Computed values

Within r2SCAN+rVV10, the (100) surface of Rh4CoNi5 (space group C2/m) (19.1 Å film) is found to have a vacuum work function of 4.6 eV.
Within HSE12s, a (101) thin film of intermetallic Rh₅Zn (about 10 Å thick ({331} on the underlying cubic axes), with Ir for the outermost Rh) is found to have a vacuum work function of 4.9 eV.
Within DFT-PBEsol, hexagonal intermetallic Y₃FeAl₃Sn₂ (10-10) (space group P-62m, hexagonal) (12.4 Å film) is found to have a vacuum work function of 3.5 eV.
Within DFT (r2SCAN), tetragonal intermetallic Ta₅Nb₄Ru (110) (space group P4/mmm, tetragonal) (9.1 Å film) is found to have a vacuum work function of 4.6 eV.
tetragonal intermetallic V₇Cr (100) (space group I4/mmm, tetragonal) (8.3 Å film) was studied in r2SCAN+rVV10, where its vacuum work function equals 5.0 eV.
Within r2SCAN+D3(BJ), tetragonal tantalum germanide Ta₂Ge (101) (space group I4/mcm, tetragonal) (10.0 Å film) is found to have a vacuum work function of 4.0 eV.
orthorhombic titanium telluride Ti₅Te (100) (space group Cmmm, orthorhombic) (6.0 Å film) was studied in MVS, where its vacuum work function equals 3.8 eV.
A (101) thin film of intermetallic TiAg (about 14 Å thick, with Cd for the outermost Ag) was studied in HSEsol, where its vacuum work function equals 4.2 eV.
Within hybrid DFT (HSE06), a (0001) thin film of intermetallic MnPt₂Ni₉ (about 12 Å thick ({111} on the underlying cubic axes), with Pd for the outermost Ni) (remark: doubtful) is found to have a vacuum work function of 4.9 eV.
rhombohedral indium aluminum antimonide InAl₃Sb₄ (11-20) (space group R3m, rhombohedral) (6.6 Å film) was studied in DFT-PBEsol (remark: doubtful), where its vacuum work function equals 4.9 eV.
Within HISS, the (100) surface of SrAu3Si2 (space group C2/m) (14.6 Å film) is found to have a vacuum work function of 3.8 eV.
orthorhombic intermetallic TiTa (100) (space group Cmmm, orthorhombic) (9.3 Å film) was studied in DFT-PBEsol, where its vacuum work function equals 4.7 eV.
Within DFT (r2SCAN), the (001) surface of Zr2MoSi6 (space group C222) (13.4 Å film) is found to have a vacuum work function of 3.3 eV.
Within mBEEF, orthorhombic calcium arsenide CaAs₂ (001) (space group Pnma, orthorhombic) (5.2 Å film) is found to have a vacuum work function of 3.7 eV.
orthorhombic intermetallic TiCoAl (001) (space group Cmcm, orthorhombic) (4.0 Å film) was studied in DFT-PBEsol, where its vacuum work function equals 4.2 eV.
Within DFT (r2SCAN), the (11-20) surface of Rh2Zn4GeSi (space group P-6m2) (10.2 Å film) is found to have a vacuum work function of 4.8 eV.
Within hybrid DFT (HSE06), orthorhombic intermetallic Ti₂NbSn (110) (space group Ama2, orthorhombic) (8.5 Å film) is found to have a vacuum work function of 3.8 eV.
tetragonal intermetallic PdAuIn₂ (110) (space group P4/mmm, tetragonal) (4.7 Å film) was studied in DFT (r2SCAN) (remark: doubtful: the k-mesh, or the interpolation on it, may be too coarse), where its vacuum work function equals 4.5 eV.
Within hybrid DFT (HSE06), a (0001) thin film of intermetallic HfPd₃ (about 12 Å thick, with Ni for the outermost Pd) is found to have a vacuum work function of 4.7 eV.
Within hybrid DFT (HSE06), cubic intermetallic HfPtCuIn (110) (space group F-43m, cubic) (4.6 Å film) is found to have a vacuum work function of 4.2 eV.
Within WC, the (100) surface of Co3Ag2Al (space group C2/m) (8.1 Å film) is found to have a vacuum work function of 4.0 eV.
The (11-20) surface of MgB (space group R-3m) (9.4 Å film) was studied in vdW-DF3-opt1, where its vacuum work function equals 4.1 eV.
tetragonal intermetallic CaYPt₂ (110) (space group P4/mmm, tetragonal) (12.2 Å film) was studied in vdW-DF-C09, where its vacuum work function equals 2.8 eV.
orthorhombic Au₂GeSb (001) (space group Pmmn, orthorhombic) (14.8 Å film) was studied in MGGAC (remark: doubtful), where its vacuum work function equals 4.9 eV.